Relaxed structures from a DFT study of these cases:
- B on Si's site with added H near the interface of pseudomorphic Si0.75Ge0.25 on Si(001)
- B on Si's site near the interface of pseudomorphic Si0.75Ge0.25 on Si(001)

They can include metastable forms and reference structures, such as a clean host or a free molecule. Learned potentials proposed many of the starting structures, and made any amorphous part.

A periodic cell (BGe30Si209, charge -1), relaxed in HSE06:
240
Lattice="12.174 0 0 0 12.174 0 0 0 32.9198" pbc="T T T"
Si 7.914 0.598 0.684
Si 11.563 1.855 0.69
Si 3.037 3.032 0.709
Si 6.679 4.288 0.687
Ge 10.344 5.474 0.713
Si 1.83 6.684 0.707
Si 5.469 7.927 0.704
Ge 9.12 9.135 0.712
Ge 0.63 10.307 0.689
Si 4.27 11.565 0.713
Ge 0.013 0.026 2.09
Si 3.66 1.216 2.082
Ge 7.31 2.444 2.084
Si 10.97 3.632 2.109
Si 2.405 4.85 2.063
Si 6.107 6.11 2.055
Si 9.752 7.309 2.123
Si 1.231 8.477 2.111
Si 4.857 9.739 2.089
Si 8.469 10.979 2.09
Ge 4.249 5.497 3.444
Si 7.911 6.71 3.442
Si 1.866 0.611 3.473
Si 5.469 1.796 3.468
Si 9.164 3.029 3.484
Si 0.603 4.276 3.467
Si 11.582 7.893 3.483
Si 3.04 9.136 3.472
Si 6.669 10.353 3.468
Ge 10.304 11.569 3.504
Si 6.089 0.004 4.85
Si 7.293 8.515 4.799
Si 10.974 9.708 4.838
Si 2.469 10.975 4.833
Si 9.719 1.246 4.907
Ge 1.211 2.435 4.882
Ge 4.87 3.626 4.889
Ge 8.533 4.879 4.865
Si 0.004 6.077 4.868
Si 3.61 7.32 4.851
Si 7.887 0.644 6.24
Si 1.822 6.681 6.238
Ge 5.479 7.882 6.222
Ge 9.134 9.079 6.216
Ge 0.621 10.369 6.235
Si 4.263 11.617 6.214
Si 11.533 1.827 6.287
Si 3.032 3.048 6.304
Si 6.708 4.252 6.281
Si 10.383 5.465 6.269
Si 3.661 1.223 7.641
Si 7.306 2.442 7.643
Si 2.428 4.878 7.642
Si 6.078 6.048 7.648
Si 9.718 7.248 7.64
Si 1.208 8.497 7.598
Ge 4.882 9.788 7.618
Ge 8.54 10.976 7.632
Si 0.001 0.029 7.66
Si 10.958 3.651 7.659
Si 1.836 0.629 9.009
Si 5.482 1.85 9.008
Si 9.127 3.036 9.023
Si 0.614 4.266 9.023
Si 4.259 5.437 9.015
Si 7.898 6.652 9.002
Ge 11.553 7.918 9.023
Ge 3.003 9.143 9.021
Si 6.712 10.356 9.025
Si 10.379 11.576 9.045
Ge 6.126 0.024 10.414
Si 9.734 1.213 10.391
Si 1.254 2.451 10.38
Si 4.861 3.635 10.413
Si 8.489 4.852 10.384
Si 0.026 6.077 10.407
Ge 3.657 7.266 10.433
Ge 7.307 8.507 10.413
Si 10.955 9.765 10.437
Si 2.373 10.986 10.398
Si 7.97 0.62 11.827
Ge 11.594 1.792 11.77
Si 3.04 3.036 11.796
Si 6.687 4.256 11.775
Ge 10.323 5.527 11.773
Si 1.806 6.674 11.818
Si 5.483 7.882 11.836
Si 9.138 9.165 11.808
Si 0.608 10.341 11.801
Ge 4.219 11.575 11.791
Si 7.32 2.452 13.147
Si 3.587 1.214 13.198
Ge 10.956 3.661 13.195
Si 2.448 4.861 13.167
Si 6.097 6.063 13.181
Si 9.717 7.366 13.19
Si 1.24 8.521 13.158
Ge 4.85 9.719 13.239
Si 8.558 10.964 13.207
Si 0.009 12.133 13.197
Ge 5.47 1.824 14.543
Si 0.649 4.257 14.541
Si 4.262 5.483 14.544
Si 7.911 6.71 14.545
Si 1.815 0.514 14.588
Si 9.091 3.069 14.556
Ge 11.562 8.007 14.582
Si 2.975 9.143 14.623
Si 6.732 10.359 14.57
Si 10.394 11.514 14.59
Ge 9.714 1.209 15.92
Ge 1.216 2.405 15.926
Si 4.865 3.682 15.933
Si 8.518 4.891 15.919
Ge 0.033 6.084 15.935
Si 3.658 7.305 15.916
Si 7.353 8.538 15.922
Si 6.044 12.136 15.942
Si 11.157 9.843 16.095
Si 2.217 10.872 16.073
Si 7.862 0.577 17.307
Si 11.571 1.75 17.335
Si 3.059 3.068 17.305
Si 6.697 4.276 17.282
Si 10.342 5.45 17.299
Si 1.848 6.78 17.326
Si 5.498 7.936 17.265
Si 9.205 9.146 17.267
B 0.605 10.357 17.282
Si 4.175 11.538 17.26
Si 1.152 8.743 18.484
Si 0.068 11.96 18.493
Si 3.649 1.212 18.639
Si 7.296 2.435 18.639
Si 10.961 3.614 18.649
Si 2.43 4.909 18.649
Si 6.086 6.105 18.637
Si 9.751 7.304 18.64
Si 4.855 9.75 18.637
Si 8.525 10.933 18.651
Si 1.79 0.573 19.942
Si 11.607 7.952 19.939
Si 2.989 9.148 19.944
Si 10.398 11.547 19.945
Si 5.473 1.825 19.999
Si 9.128 3.033 20.001
Si 0.608 4.265 19.997
Si 4.262 5.489 20.002
Si 7.917 6.702 19.994
Si 6.688 10.342 19.996
Si 9.762 1.192 21.326
Si 1.209 2.409 21.321
Si 0.008 6.117 21.323
Si 3.625 7.33 21.326
Si 10.953 9.733 21.339
Si 2.44 10.964 21.34
Si 4.868 3.655 21.355
Si 8.52 4.87 21.35
Si 7.298 8.521 21.359
Si 6.091 12.172 21.355
Si 7.931 0.599 22.698
Si 11.567 1.825 22.702
Si 3.032 3.031 22.694
Si 6.696 4.26 22.713
Si 10.356 5.494 22.692
Si 1.822 6.7 22.705
Si 5.457 7.919 22.699
Si 9.132 9.131 22.71
Si 0.608 10.349 22.699
Si 4.259 11.567 22.71
Si 0 -0.001 24.067
Si 3.651 1.218 24.069
Si 7.314 2.428 24.062
Si 10.96 3.66 24.056
Si 2.428 4.864 24.057
Si 6.076 6.091 24.064
Si 9.737 7.305 24.07
Si 1.214 8.526 24.068
Si 4.867 9.741 24.071
Si 8.524 10.954 24.074
Si 1.824 0.611 25.431
Si 5.483 1.824 25.425
Si 9.135 3.047 25.424
Si 0.607 4.263 25.428
Si 4.254 5.473 25.424
Si 7.907 6.696 25.426
Si 11.563 7.915 25.432
Si 3.04 9.132 25.43
Si 6.695 10.347 25.432
Si 10.35 11.568 25.434
Si 6.084 -0.001 26.793
Si 9.741 1.223 26.795
Si 1.216 2.438 26.793
Si 4.871 3.649 26.787
Si 8.516 4.867 26.79
Si 12.172 6.088 26.794
Si 3.648 7.302 26.786
Si 7.305 8.52 26.793
Si 10.957 9.741 26.797
Si 2.434 10.959 26.793
Si 5.476 7.908 28.148
Si 7.91 0.611 28.154
Si 11.567 1.831 28.16
Si 3.046 3.045 28.153
Si 6.691 4.257 28.155
Si 10.342 5.475 28.153
Si 1.826 6.697 28.154
Si 9.129 9.132 28.158
Si 0.611 10.35 28.156
Si 4.258 11.567 28.158
Si 0.005 0.003 29.518
Si 3.652 1.221 29.522
Si 7.298 2.432 29.522
Si 10.955 3.655 29.527
Si 2.437 4.872 29.516
Si 6.078 6.083 29.516
Si 9.733 7.3 29.514
Si 1.221 8.524 29.518
Si 4.872 9.734 29.51
Si 8.52 10.961 29.52
Si 1.828 0.61 30.886
Si 5.473 1.827 30.894
Si 9.123 3.039 30.884
Si 0.616 4.265 30.882
Si 4.256 5.48 30.89
Si 7.901 6.696 30.874
Si 11.563 7.907 30.869
Si 3.054 9.125 30.88
Si 6.69 10.349 30.878
Si 10.351 11.574 30.877
Si 1.219 2.438 32.249
Si 8.494 4.866 32.232
Si 0.02 6.098 32.24
Si 7.274 8.515 32.235
Si 10.953 9.735 32.214
Si 2.475 10.96 32.234
Si 9.742 1.218 32.254
Si 4.856 3.654 32.259
Si 3.65 7.304 32.262
Si 6.086 12.17 32.252

A periodic cell (BGe30HSi209, charge -1, net moment 1 μB), relaxed in r2SCAN:
241
Lattice="12.174 0 0 0 12.174 0 0 0 32.9198" pbc="T T T"
Si 7.915 0.597 0.689
Si 11.563 1.853 0.694
Si 3.038 3.031 0.713
Si 6.68 4.285 0.691
Ge 10.344 5.474 0.716
Si 1.829 6.684 0.71
Si 5.47 7.925 0.708
Ge 9.121 9.133 0.715
Ge 0.628 10.308 0.693
Si 4.269 11.564 0.717
Ge 0.012 0.025 2.091
Si 3.659 1.215 2.083
Ge 7.309 2.442 2.085
Si 10.968 3.632 2.109
Si 2.406 4.85 2.065
Si 6.104 6.108 2.058
Si 9.749 7.309 2.122
Si 1.229 8.48 2.111
Si 4.857 9.738 2.09
Si 8.472 10.977 2.091
Ge 4.247 5.499 3.442
Si 7.909 6.712 3.441
Si 1.862 0.613 3.471
Si 5.468 1.8 3.465
Si 9.161 3.032 3.481
Si 0.601 4.278 3.464
Si 11.578 7.897 3.48
Si 3.038 9.139 3.47
Si 6.67 10.355 3.466
Ge 10.305 11.571 3.501
Si 6.087 0.007 4.845
Si 3.61 7.322 4.845
Si 7.293 8.519 4.797
Si 10.971 9.713 4.834
Si 2.464 10.977 4.83
Si 9.718 1.247 4.899
Ge 1.208 2.438 4.873
Ge 4.867 3.63 4.881
Ge 8.529 4.881 4.859
Si 0 6.081 4.862
Si 7.885 0.647 6.232
Si 1.819 6.69 6.229
Ge 5.476 7.889 6.212
Ge 9.132 9.086 6.209
Ge 0.617 10.373 6.228
Si 4.26 11.62 6.207
Si 11.532 1.832 6.276
Si 3.028 3.055 6.289
Si 6.703 4.259 6.269
Si 10.376 5.473 6.259
Si 12.17 0.034 7.648
Si 3.654 1.231 7.626
Si 7.3 2.448 7.63
Si 10.954 3.658 7.644
Si 2.425 4.886 7.628
Si 6.076 6.058 7.633
Si 9.714 7.257 7.629
Si 1.204 8.505 7.589
Ge 4.879 9.791 7.607
Ge 8.534 10.981 7.622
Si 1.831 0.637 8.995
Si 5.473 1.86 8.99
Si 9.122 3.047 9.007
Si 0.609 4.277 9.005
Si 4.256 5.453 8.996
Si 7.894 6.662 8.99
Ge 11.55 7.926 9.008
Ge 3.001 9.153 9.006
Si 6.706 10.362 9.011
Si 10.372 11.585 9.029
Ge 6.112 0.032 10.387
Si 9.725 1.224 10.37
Si 1.249 2.464 10.36
Si 4.86 3.652 10.39
Si 8.487 4.862 10.371
Si 0.021 6.087 10.39
Ge 3.654 7.279 10.414
Ge 7.3 8.515 10.398
Si 10.947 9.772 10.418
Si 2.372 10.994 10.381
Ge 11.585 1.813 11.741
Si 7.949 0.636 11.793
Si 3.038 3.059 11.767
Si 6.682 4.268 11.758
Ge 10.322 5.537 11.756
Si 1.804 6.686 11.795
Si 5.476 7.893 11.817
Si 9.132 9.172 11.789
Si 0.601 10.354 11.778
Ge 4.215 11.584 11.773
Si 7.312 2.461 13.127
Si 2.445 4.877 13.148
Si 1.234 8.532 13.133
Si 3.598 1.241 13.158
Ge 10.951 3.671 13.176
Si 6.094 6.075 13.162
Si 9.713 7.371 13.173
Ge 4.844 9.727 13.221
Si 8.525 10.979 13.163
Si 12.172 12.156 13.16
Si 1.811 0.572 14.528
Ge 5.468 1.831 14.525
Si 9.083 3.084 14.532
Si 0.643 4.278 14.518
Si 4.261 5.489 14.526
Si 7.909 6.718 14.529
Si 10.353 11.564 14.524
Ge 11.562 8.024 14.556
Si 2.965 9.152 14.599
Si 6.722 10.366 14.553
Ge 9.697 1.23 15.898
Ge 1.213 2.431 15.903
Si 4.866 3.684 15.917
Si 8.511 4.898 15.902
Ge 0.009 6.096 15.914
Si 3.671 7.319 15.897
Si 7.352 8.544 15.906
Si 6.039 12.143 15.926
Si 11.089 9.891 16.003
Si 2.236 10.942 15.987
B 0.513 10.613 17.076
Si 4.173 11.533 17.248
Si 7.857 0.584 17.292
Si 11.552 1.807 17.298
Si 3.074 3.03 17.287
Si 6.697 4.272 17.272
Si 10.332 5.459 17.287
Si 1.889 6.648 17.279
Si 5.509 7.924 17.258
Si 9.2 9.164 17.257
H 0.841 9.558 17.828
Si 0.035 12.05 18.477
Si 3.66 1.192 18.636
Si 7.296 2.433 18.632
Si 10.951 3.635 18.646
Si 6.094 6.094 18.633
Si 9.74 7.308 18.618
Si 4.869 9.74 18.616
Si 8.517 10.941 18.642
Si 2.453 4.836 18.66
Si 1.301 8.313 18.802
Si 1.794 0.565 19.931
Si 10.393 11.546 19.934
Si 5.48 1.814 19.997
Si 9.126 3.027 19.999
Si 0.608 4.241 20
Si 4.277 5.47 20.005
Si 7.921 6.696 19.993
Si 11.537 7.877 20.032
Si 3.095 9.129 20.04
Si 6.69 10.337 19.994
Si 9.763 1.184 21.328
Si 1.211 2.39 21.328
Si 10.958 9.743 21.349
Si 4.876 3.638 21.362
Si 8.523 4.86 21.354
Si 0.004 6.054 21.376
Si 3.668 7.28 21.381
Si 7.304 8.514 21.36
Si 2.432 10.965 21.353
Si 6.093 12.164 21.356
Si 7.934 0.587 22.702
Si 11.567 1.808 22.709
Si 3.035 3.019 22.699
Si 6.703 4.248 22.721
Si 10.343 5.459 22.73
Si 1.829 6.682 22.728
Si 5.493 7.897 22.736
Si 9.135 9.123 22.715
Si 0.612 10.336 22.715
Si 4.264 11.559 22.716
Si 3.655 1.208 24.077
Si 7.319 2.414 24.069
Si 10.96 3.63 24.082
Si 2.434 4.845 24.074
Si 6.097 6.069 24.09
Si 9.741 7.295 24.08
Si 1.219 8.512 24.083
Si 4.871 9.732 24.079
Si 8.527 10.945 24.081
Si 0.002 12.162 24.078
Si 1.828 0.601 25.439
Si 5.487 1.814 25.432
Si 9.134 3.026 25.442
Si 0.61 4.248 25.442
Si 4.262 5.46 25.437
Si 7.921 6.683 25.447
Si 11.566 7.904 25.443
Si 3.046 9.123 25.44
Si 6.698 10.339 25.44
Si 10.352 11.555 25.444
Si 9.742 1.206 26.809
Si 1.22 2.425 26.805
Si 4.876 3.638 26.798
Si 8.526 4.854 26.804
Si 0.001 6.076 26.803
Si 3.653 7.291 26.795
Si 7.308 8.512 26.803
Si 10.959 9.73 26.806
Si 2.437 10.95 26.802
Si 6.088 12.164 26.802
Si 7.911 0.6 28.167
Si 11.569 1.821 28.169
Si 3.05 3.036 28.163
Si 6.697 4.249 28.165
Si 10.35 5.465 28.166
Si 1.829 6.69 28.162
Si 5.479 7.901 28.158
Si 9.131 9.125 28.167
Si 0.613 10.342 28.164
Si 4.261 11.56 28.166
Si 3.654 1.213 29.531
Si 7.301 2.424 29.531
Si 10.96 3.645 29.537
Si 2.44 4.865 29.523
Si 6.082 6.076 29.523
Si 9.736 7.293 29.522
Si 1.223 8.517 29.526
Si 4.873 9.727 29.518
Si 8.522 10.951 29.53
Si 0.006 12.168 29.527
Si 1.829 0.605 30.893
Si 5.476 1.822 30.9
Si 9.126 3.035 30.892
Si 0.619 4.26 30.89
Si 4.258 5.475 30.895
Si 7.904 6.691 30.882
Si 11.565 7.903 30.876
Si 3.054 9.121 30.887
Si 6.691 10.343 30.886
Si 10.352 11.568 30.885
Si 8.496 4.862 32.239
Si 0.02 6.093 32.245
Si 7.276 8.511 32.242
Si 10.954 9.731 32.221
Si 2.473 10.956 32.241
Si 9.743 1.214 32.26
Si 1.221 2.433 32.255
Si 4.857 3.649 32.264
Si 3.651 7.3 32.266
Si 6.087 12.166 32.258

A periodic cell (BGe30HSi209, charge -1, net moment 1 μB), relaxed in r2SCAN:
241
Lattice="12.174 0 0 0 12.174 0 0 0 32.9198" pbc="T T T"
Si 7.915 0.601 0.689
Si 11.564 1.855 0.693
Si 3.038 3.034 0.711
Si 6.681 4.288 0.69
Ge 10.345 5.476 0.715
Si 1.83 6.686 0.709
Si 5.471 7.927 0.706
Ge 9.123 9.136 0.714
Ge 0.63 10.311 0.691
Si 4.27 11.567 0.715
Ge 0.013 0.027 2.091
Si 3.659 1.217 2.083
Ge 7.31 2.445 2.086
Si 10.969 3.634 2.109
Si 2.407 4.852 2.065
Si 6.106 6.109 2.058
Si 9.751 7.31 2.122
Si 1.231 8.481 2.111
Si 4.858 9.74 2.09
Si 8.473 10.979 2.091
Ge 4.25 5.497 3.445
Si 7.911 6.71 3.443
Si 1.864 0.611 3.473
Si 5.47 1.798 3.467
Si 9.163 3.031 3.482
Si 0.603 4.275 3.467
Si 11.581 7.895 3.481
Si 3.041 9.136 3.471
Si 6.671 10.353 3.467
Ge 10.307 11.568 3.502
Si 6.088 0.003 4.847
Si 3.612 7.319 4.849
Si 7.294 8.515 4.8
Si 10.972 9.709 4.837
Si 2.466 10.974 4.832
Si 9.72 1.244 4.901
Ge 1.211 2.434 4.878
Ge 4.869 3.626 4.885
Ge 8.532 4.878 4.862
Si 0.003 6.078 4.865
Si 7.888 0.64 6.234
Si 1.822 6.682 6.235
Ge 5.479 7.882 6.218
Ge 9.134 9.08 6.213
Ge 0.619 10.366 6.232
Si 4.262 11.613 6.211
Si 11.535 1.825 6.279
Si 3.032 3.047 6.295
Si 6.707 4.252 6.274
Si 10.38 5.466 6.264
Si 3.659 1.221 7.634
Si 7.303 2.439 7.635
Si 2.428 4.876 7.636
Si 6.078 6.049 7.641
Si 9.718 7.25 7.634
Si 1.208 8.497 7.595
Ge 4.88 9.784 7.613
Ge 8.537 10.975 7.627
Si -0.001 0.026 7.653
Si 10.957 3.649 7.651
Si 1.834 0.625 9.003
Si 5.48 1.847 8.999
Si 9.125 3.032 9.012
Si 0.613 4.263 9.015
Si 4.259 5.437 9.008
Si 7.898 6.652 8.995
Ge 11.553 7.914 9.015
Ge 3.004 9.14 9.014
Si 6.71 10.354 9.016
Si 10.376 11.573 9.035
Ge 6.122 0.02 10.401
Si 9.731 1.211 10.381
Si 1.251 2.447 10.374
Si 4.861 3.633 10.404
Si 8.488 4.847 10.373
Si 0.023 6.074 10.398
Ge 3.657 7.265 10.423
Ge 7.305 8.507 10.401
Si 10.953 9.761 10.426
Si 2.376 10.982 10.39
Si 7.962 0.617 11.812
Ge 11.589 1.79 11.759
Si 3.039 3.032 11.787
Si 6.687 4.253 11.766
Ge 10.322 5.516 11.759
Si 1.806 6.671 11.805
Si 5.483 7.882 11.822
Si 9.135 9.159 11.795
Si 0.606 10.338 11.789
Ge 4.221 11.573 11.78
Si 7.319 2.447 13.14
Si 1.237 8.516 13.145
Si 3.593 1.21 13.187
Ge 10.956 3.655 13.184
Si 2.447 4.858 13.157
Si 6.096 6.064 13.167
Si 9.711 7.351 13.169
Ge 4.85 9.717 13.223
Si 8.548 10.961 13.189
Si 0.005 12.132 13.182
Ge 5.471 1.821 14.535
Si 9.095 3.061 14.546
Si 0.647 4.252 14.53
Si 4.263 5.483 14.531
Si 7.91 6.704 14.535
Si 1.815 0.512 14.57
Ge 11.555 7.982 14.552
Si 2.977 9.138 14.605
Si 6.727 10.357 14.559
Si 10.385 11.509 14.565
Ge 9.723 1.2 15.909
Ge 1.23 2.404 15.91
Si 4.871 3.684 15.917
Si 8.522 4.884 15.909
Ge 0.031 6.077 15.922
Si 3.656 7.304 15.905
Si 7.342 8.533 15.91
Si 6.041 12.134 15.934
Si 11.125 9.813 16.047
Si 2.211 10.866 16.049
B 0.572 10.319 17.224
Si 7.868 0.574 17.297
Si 11.589 1.755 17.321
Si 3.066 3.081 17.293
Si 6.7 4.275 17.273
Si 10.347 5.443 17.289
Si 1.844 6.775 17.311
Si 5.49 7.937 17.259
Si 9.194 9.134 17.253
Si 4.164 11.545 17.258
Si 0.042 11.926 18.442
Si 1.142 8.733 18.467
Si 3.675 1.239 18.628
Si 7.307 2.436 18.631
Si 10.973 3.611 18.647
Si 2.432 4.913 18.641
Si 6.086 6.105 18.629
Si 9.75 7.299 18.631
Si 4.851 9.756 18.631
Si 8.532 10.928 18.64
H 1.761 11.526 18.798
Si 1.837 0.567 19.946
Si 11.604 7.95 19.931
Si 2.98 9.162 19.934
Si 5.488 1.839 19.999
Si 9.136 3.035 19.995
Si 0.613 4.274 19.995
Si 4.263 5.494 19.997
Si 7.917 6.702 19.988
Si 6.691 10.344 19.988
Si 10.405 11.542 19.951
Si 9.773 1.197 21.322
Si 1.207 2.444 21.345
Si 8.524 4.872 21.346
Si 0.009 6.121 21.32
Si 3.622 7.338 21.317
Si 10.962 9.728 21.342
Si 6.095 0.002 21.35
Si 4.872 3.664 21.355
Si 7.3 8.524 21.353
Si 2.448 10.959 21.365
Si 7.937 0.602 22.693
Si 11.568 1.831 22.71
Si 3.042 3.045 22.705
Si 6.699 4.267 22.713
Si 10.358 5.496 22.69
Si 1.826 6.703 22.703
Si 5.457 7.923 22.693
Si 9.133 9.133 22.708
Si 0.61 10.351 22.712
Si 4.269 11.574 22.72
Si 0.003 0.004 24.071
Si 3.656 1.226 24.073
Si 7.318 2.432 24.059
Si 10.96 3.665 24.059
Si 2.436 4.875 24.064
Si 6.078 6.099 24.063
Si 9.74 7.307 24.069
Si 1.217 8.525 24.072
Si 4.873 9.743 24.073
Si 8.528 10.958 24.073
Si 1.829 0.615 25.433
Si 5.488 1.831 25.426
Si 9.135 3.052 25.427
Si 0.611 4.267 25.428
Si 4.26 5.484 25.43
Si 7.91 6.701 25.427
Si 11.565 7.916 25.434
Si 3.044 9.136 25.433
Si 6.7 10.351 25.434
Si 10.352 11.572 25.436
Si 6.088 0.004 26.794
Si 9.742 1.227 26.797
Si 1.219 2.443 26.795
Si 4.875 3.656 26.789
Si 8.516 4.872 26.792
Si 0 6.09 26.797
Si 3.654 7.309 26.794
Si 7.309 8.525 26.795
Si 10.959 9.744 26.798
Si 2.437 10.963 26.795
Si 7.912 0.615 28.157
Si 11.569 1.834 28.161
Si 3.049 3.049 28.155
Si 6.693 4.263 28.159
Si 10.344 5.478 28.155
Si 1.829 6.701 28.157
Si 5.481 7.915 28.154
Si 9.133 9.136 28.161
Si 0.613 10.353 28.158
Si 4.262 11.571 28.16
Si 0.006 0.005 29.52
Si 3.654 1.225 29.524
Si 7.3 2.436 29.525
Si 10.956 3.657 29.528
Si 2.439 4.875 29.518
Si 6.081 6.088 29.52
Si 9.736 7.304 29.517
Si 1.223 8.527 29.521
Si 4.875 9.74 29.515
Si 8.523 10.964 29.523
Si 1.829 0.613 30.888
Si 5.475 1.83 30.896
Si 9.125 3.042 30.887
Si 0.617 4.267 30.884
Si 4.257 5.483 30.892
Si 7.905 6.699 30.879
Si 11.565 7.91 30.873
Si 3.055 9.128 30.883
Si 6.693 10.353 30.883
Si 10.353 11.576 30.881
Si 8.496 4.869 32.236
Si 0.02 6.099 32.243
Si 7.277 8.518 32.239
Si 10.954 9.737 32.219
Si 2.474 10.963 32.238
Si 6.087 0 32.256
Si 9.743 1.22 32.257
Si 1.22 2.44 32.252
Si 4.857 3.656 32.261
Si 3.651 7.307 32.264
